First-principles data

## Rb5PtO2Se in P4/mmm
r²SCAN+rVV10 results
basal-plane hole effective mass: 4.2 mₑ

## InS in R-3m
r²SCAN shifted to the HSE06 gap results
calculated blueshift of the absorption onset from the bandgap: 0.79 eV
E_onset (direct absorption, α = 10/μm): 1.91 eV
direct optical absorption coefficient α at λ = 589 nm: 22 per μm
ideal solar cell efficiency for a 0.5 μm thick absorber with direct absorption only: 10.6 %

## Sm7VO4Se8 in Pbam
r²SCAN shifted to the HSE06 gap results
remark: 4f levels left out
calculated blueshift of the absorption onset from the bandgap: 0.97 eV
E_onset (direct absorption, α = 10/μm): 4.02 eV
direct optical absorption coefficient α at λ = 589 nm: 0.00 per μm
ideal solar cell efficiency for a 0.5 μm thick absorber with direct absorption only: 2.8 %

## Sc3ZrBi4 in Cmmm
r²SCAN+rVV10 results
nearest-neighbour bond length d(Sc–Bi): 2.98 angstrom
nearest-neighbour bond length d(Zr–Bi): 2.99 angstrom